1. In4P3As (space group No. 8), (010)-plane biaxial strain: +0.5%: GFN1-xTB (tight binding) strain energy per atom 0.403 meV/atom, ⟨σ∥⟩ (tension positive) 0.495 GPa
2. TiSiN2O (space group No. 9), [001] axis strained uniaxially by -0.5%: PBEsol strain energy per atom 0.142 meV/atom, uniaxial stress (tension positive) -0.622 GPa
3. cobalt aluminide (CoAl) (space group No. 166), +1.5% strain along the [11-20] axis, no transverse cell relaxation: SevenNet-0 (machine-learned potential) strain energy per atom 2.223 meV/atom, uniaxial stress (tension positive) 3.659 GPa
4. SnGe4Se5 (space group No. 8), (001)-plane biaxial strain: -3%: MACE-MPA-0 (machine-learned potential) strain energy per atom 7.179 meV/atom, ⟨σ∥⟩ (tension positive) -1.452 GPa
5. HfSnS4, atomically thin sheet, uniaxially strained by +4.5% along a shortest lattice vector: PET-MAD-S 1.6 (machine-learned potential) strain energy per atom 16.43 meV/atom, in-plane uniaxial stress (+ tensile, − compressive) 2.924 N/m
6. V2WNb2C5 (space group No. 166), (0001)-plane biaxial strain: +1%: PET-OMAD-S (machine-learned potential) strain energy per atom 2.695 meV/atom, ⟨σ∥⟩ (tension positive) 4.267 GPa
7. SiGe (space group No. 8), shear strain of +0.75% between the [001] and [010] directions: GFN1-xTB (tight binding) strain energy per atom 0.118 meV/atom, τ_shear 0.219 GPa
8. beta-copper(II) selenide, [001] axis strained uniaxially by +1.5%: PET-MAD-S 1.6 (machine-learned potential) strain energy per atom 1.362 meV/atom, uniaxial stress (tension positive) 1.449 GPa